Calculated properties

- IGZO (InGaZnO4) (P2/m, monoclinic), complex of an interstitial H atom and an O interstitial, cations ordered, energetically most favourable configuration at each charge: r²SCAN (remark: the pair may not be bound; the supercell may bias an open shell's anisotropy; not checked against measurements) biaxial strain coefficient of the formation energy ((001) plane, tensile strain positive) in charge state +2, Fermi energy at the valence-band maximum 142 meV/%, strain derivative of the defect formation energy under uniaxial tension along [100], charge state +2, Fermi level at the VBM 21 meV/%
- the gas-phase oxidative addition RhH(CO)3 + SiH2Cl2 → RhH2(SiHCl2)(CO)3: ωB97X-D3(BJ) Rh Hirshfeld charge (product) 0.17 e
- the gas-phase silylation GeH4 + Si2H6 → GeH3SiH3 + SiH4: PW6B95-D3(BJ)//ωB97X-D3(BJ) (remark: not checked against measurements) ΔH‡(298 K) relative to separated reactants on the singlet surface 280.6 kJ/mol
- substitutional Al on the Ni site of the Σ9(221)[1-10] symmetric tilt grain boundary in CsCl-type NiAl, areal solute density 4.06 atoms/nm²: r²SCAN (remark: a lower structure may exist) minimum Al-Ni internuclear distance 2.33 Å, shortest Al–Al interatomic distance 2.57 Å, grain boundary expansion relative to the clean boundary, measured along the boundary normal 0.23 Å
- gas-phase reaction Pt(CO)3(PF3) → Pt(CO)2(PF3) + CO: PBE0-D3(BJ) Pt-C bond length to the leaving ligand in the reactant 1.949 Å, total Wiberg-Mayer bond order to the leaving ligand 0.67, relaxed force constant of the cleaved bond, before cleavage 224 N/m, Bader charge of the leaving ligand in the reactant -0.08 e, unrelaxed electronic dissociation energy 166 kJ/mol
- bare Cu(111), ordered monolayer of the phosphonic acid C10H6F17O3P (R-PO(OH)2 → RPO3H* + ½ H2, R = 1H,1H,2H,2H-perfluorodecyl), 2.6 molecules per nm², 1 per cell: rev-vdW-DF2 (remark: this kind of calculation missed its lab check; such tilts were far too large) tail-group tilt (from surface normal) 46 °
- gas-phase ion-pair formation e⁻ + YCl3(OMe2) → YCl3⁻ + Me2O⁺ + e⁻: r²SCAN-D4//ωB97X-D3(BJ) (remark: not checked against measurements) thermodynamic threshold energy at 0 K 9.27 eV
- amorphous Al2O3 with 7.2 OH per nm², Si atom (bonded to 3 Cl and Si) of intact adsorbed Si2Cl6, coverage 0.90 per nm²: HSE06 ΔSCF on r²SCAN+rVV10 geometries (remark: its lab check passed, but had no case like this; one small patch, and a learned potential made the glass; the surface is metastable, as it has a lower form; a bond of the surface opens) Si 2p3/2 core-electron binding energy (CEBE) from the adsorbate-free substrate's vacuum level on a scale anchored to one measured line 107.73 eV
- 3-atom Rh cluster adsorbed on H-passivated Si(100)-2×1, one H bonded to every dimer atom, lowest-energy configuration found, surface reaction allowed: r²SCAN+rVV10 (remark: this method missed its lab check; an atom lies within the surface; it reacts with the surface, and a lower structure may well be missing) energy released per atom when isolated adatoms aggregate into the cluster (positive if exothermic) 0.58 eV, ΔE per atom relative to bulk metal 0.44 eV, E_bind per atom, free-atom reference (positive = stable) 5.35 eV
- Y2AlGe3 (Pnma, orthorhombic), r2SCAN cell and atomic positions, with c > a > b: LAK + Boltzmann transport with a constant mean free path (remark: not checked against measurements) three-axis-averaged transverse orbital Δρ/ρ(0) at Bℓ = 100 T nm (ℓ the mean free path) 2.5 %, three-axis-averaged transverse orbital Δρ/ρ(0) at Bℓ = 1000 T nm (ℓ the mean free path) 50 %, longitudinal orbital magnetoresistance Δρ/ρ at Bℓ = 100 T nm, averaged over three axes 1.1 %, longitudinal orbital magnetoresistance Δρ/ρ at Bℓ = 1000 T nm, averaged over three axes 21 %
- CCHCCO adsorbed on the Ru(10-11) surface: optB88-vdW//rev-vdW-DF2 (remark: the same calculation in rev-vdW-DF2 missed its lab check) ΔEf (vs. CH4(g), H2O(g), H2(g)) 4.26 eV
- amorphous In-Ga-Zn-O (In:Ga:Zn = 1:1:2), O atom (bonded to 1 In, 1 Ga and 2 Zn; 3.67 Å from the defect) at an O vacancy holding two H (charge 0; as two H on metals; the missing O was bonded to 1 In and 3 Zn; nearest metals Zn at 1.8 Å, In at 2.1 Å, Zn at 2.1 Å, Zn at 2.6 Å and Zn at 3.5 Å): r²SCAN (remark: not checked against measurements; a learned potential made the glass; with the core hole its sign may differ) initial-state oxygen 1s core-electron binding energy minus its mean value in the film without defects 0.28 eV, initial-state ΔBE(O 1s) vs. the same atom without the defect 0.11 eV